Simulation summary

With r²SCAN, we obtain for NiRu3As4 in Pm a shear modulus G of 80.4 GPa, an E of 209 GPa, a Poisson's ratio (μ) of 0.30, a density of 9.14 g/cm3, an inverse volume compressibility of 176 GPa and an elastic anisotropy index Aᵁ of 0.14.
With r²SCAN, we obtain for Pd7InP2Te2 in I4/mmm a mean Bader atomic volume of palladium of 17.4 Å3, a mean Bader atomic volume of indium of 15.0 Å3, a mean Bader atomic volume of phosphorus of 16.4 Å3 and a mean Bader atomic volume of tellurium of 26.3 Å3.